crystal; symmetry; system; functional; remark; formation energy E_f [eV]
LaMn2Al2C; P4/mmm; neutral Al interstitial, 24-atom cell, from the pure elements; PET-OMat-S (machine-learned potential); -; 2.8
Cs2HfF4Cl2; C2/m; neutral F vacancy, 36-atom supercell, elemental reference states; hybrid DFT (HSE06); -; 6.6
Sc2In2GaN5; R-3m; neutral N vacancy (next to 6 In), 30-atom cell, from the pure elements; hybrid DFT (HSE06); doubtful: it includes the strain energy of another functional's geometry; 2.4
CaTiIr2Ge; I-4m2; neutral Ti-on-Ca antisite, 25-atom supercell, elemental reference states; r²SCAN+SOC; doubtful: it includes the strain energy of another functional's geometry; 1.2
Mg2Pt5Sb; Pbam; neutral Mg-on-Sb antisite, 32-atom supercell, elemental reference states; DFT (PBEsol); -; -1.0
4H-SiC; P63mc; neutral Ag interstitial, 72-atom cell, from the pure elements; MACE-MPA-0 (machine-learned potential); -; 8.9
In6GaN7; Imm2; neutral native In interstitial, 28-atom supercell, elemental reference states; SevenNet-0 (machine-learned potential); -; 4.1
Mg2Rh5CoB2; P4/mbm; neutral Co vacancy, 40-atom supercell, elemental reference states; DFT (r2SCAN); -; 1.3
SrPtGa6; P4/mmm; neutral Pt vacancy, 32-atom supercell, elemental reference states; PET-OMAD-S (machine-learned potential); -; 2.5
NbW3S3Se5; Pm; neutral Se vacancy (site 4 of 5), 24-atom cell, from the pure elements; rev-vdW-DF2; doubtful: it includes the strain energy of another functional's geometry; 2.7
Ag4BiSb; F-43m; neutral N at an interstitial site, 24-atom supercell, elemental reference states; DFT (r2SCAN); -; 2.0
ordered In0.375Ga0.625N; Pm; neutral native N interstitial, 32-atom supercell, elemental reference states; r²SCAN+D3(BJ)-ATM; doubtful: it includes the strain energy of another functional's geometry; 3.6
SrAg2SnS3Se; P1; neutral native S interstitial, 32-atom supercell, elemental reference states; r²SCAN+D3(BJ)-ATM; -; 0.9
Ta2Pt9In; P4/mmm; neutral Ta-on-Pt antisite (site 4 of 4), 24-atom supercell, elemental reference states; PET-OMat-S (machine-learned potential); -; 0.6
ordered V7W0.5Mo0.5; Cmmm; neutral W-on-vanadium antisite (site 2 of 6), 32-atom supercell, elemental reference states; DFT (PBEsol); -; -0.1
TiRhPdGa; I-4m2; neutral Ti-on-Ga antisite, 32-atom supercell, elemental reference states; hybrid DFT (HSE06); doubtful: it includes the strain energy of another functional's geometry; 1.3
HfTiMo2N2; Pm; neutral native Hf interstitial, 24-atom supercell, elemental reference states; SG4; doubtful: it includes the strain energy of another functional's geometry; 6.6
Y6ScGaN8; R-3m; neutral N vacancy (site 4 of 4), 48-atom cell, from the pure elements; DFT (r2SCAN); -; 3.8
ordered BaIn3.5Al0.5; P-4m2; neutral H at an interstitial site, 40-atom supercell, elemental reference states; optB88-vdW; doubtful: it includes the strain energy of another functional's geometry; 0.3
Nb2Cr3Si; R-3m; neutral Cr vacancy, 24-atom supercell, elemental reference states; DFT (PBEsol); -; 2.9
In3Ga4As7; R3; neutral In vacancy, 28-atom supercell, elemental reference states; DFT (r2SCAN); -; 3.9
V2CGe; R3m; neutral C vacancy, 28-atom supercell, elemental reference states; DFT (r2SCAN); -; 2.0
LaRuGe3; I4mm; neutral Ge vacancy (6-fold site), 25-atom cell, from the pure elements; hybrid DFT (HSE06); doubtful: it includes the strain energy of another functional's geometry; 2.7
Nb5Ir7; Pmm2; neutral Ir vacancy (site 3 of 5), 24-atom cell, Ir-rich; DFT (r2SCAN); -; 2.5